{"compound": "Tl3In3GeBr8", "space_group": "R-3m, No. 166", "method": "r2SCAN+rVV10", "germanium 4s occupation number per atom": 2.0, "normalized first moment of the occupied Ge 4s projected density of states about the VBM [eV]": -6.71, "germanium 4p occupation number per atom": 1.6, "bromine 4p occupation number per atom": 5.3, "normalized first moment of the occupied Br 4p projected density of states about the VBM [eV]": -2.66}
{"compound": "CsK2Br3", "space_group": "P-3m1, No. 164", "method": "r2SCAN+rVV10", "energy separation between the two highest valence bands [eV]": 0.00}
{"compound": "Y3ScZn4", "space_group": "R-3m, No. 166", "method": "DFT-r2SCAN", "⟨q_Bader⟩(Y) [e]": 1.49, "⟨q_Bader⟩(Sc) [e]": 1.43, "⟨q_Bader⟩(Zn) [e]": -1.47}
{"compound": "Bi2Pd2O7", "space_group": "Fd-3m, No. 227", "method": "DFT-r2SCAN", "electron effective mass for density of states calculations [m0]": 9.4, "NC (300 K) [cm^-3]": 7.3e+20, "splitting between the lowest and second-lowest conduction bands [eV]": 0.00, "mh [m0]": 3.2, "density-of-states mass md* for holes [m0]": 6.5, "VB effective density of states at 300 K [cm^-3]": 4.2e+20}
{"compound": "C4H4BrN2O3Rb", "space_group": "P21/c", "method": "r2SCAN+rVV10", "mh at 4° to the (100) plane normal [m0]": 9.2, "hole effective mass along the b axis [m0]": 21}
{"compound": "Ca2AgGe2", "space_group": "P4/mbm, No. 127", "method": "DFT-r2SCAN", "unscreened Drude plasma energy [eV]": 3.64, "unscreened plasma energy (minimum over polarisation directions) [eV]": 2.65, "lowest-energy plasmon [eV]": 12.96, "solar absorptance at zero transmittance [%]": 51, "visible light transmittance of a 10 nm film [%]": 35, "spectral width of the hyperbolic regime [eV]": 0.00}
{"compound": "Rb3NaCu2P2", "space_group": "Pm", "method": "DFT-HSE06", "calculated direct gap Eg^dir [eV]": 1.77, "calculated SOC-corrected band gap [eV]": 1.63}
{"compound": "Sc2ZrSnC", "space_group": "P4/mmm, No. 123", "method": "DFT-r2SCAN", "mean ε2 over 800–2500 nm (interband only, no Drude term)": 11}
{"compound": "MnNb3Se8", "space_group": "P-6m2", "method": "r2SCAN+rVV10", "principal component of the electric field gradient at the manganese site [×10²¹ V/m²]": 1.60, "manganese electric field gradient (EFG) asymmetry parameter": 0.31, "Mn NQCC (absolute value) [MHz]": 12.8, "highest Mn NQR frequency [MHz]": 3.77}
{"compound": "Y3Ga5SiO14", "space_group": "P3, No. 143", "method": "DFT-r2SCAN", "silicon 3p occupation number per atom": 0.9, "normalized first moment of the occupied Si 3p projected density of states about the VBM [eV]": -4.28, "oxygen 2p occupation number per atom": 5.0, "normalized first moment of the occupied O 2p projected density of states about the VBM [eV]": -2.16}
{"compound": "orthorhombic BaF2", "space_group": "Pnma, No. 62", "method": "DFT-r2SCAN", "energy separation between the two highest valence bands [eV]": 0.00}
{"compound": "CeBi2NpO8", "space_group": "P-1, No. 2", "method": "DFT-r2SCAN", "average electron effective mass [m0]": 7.80}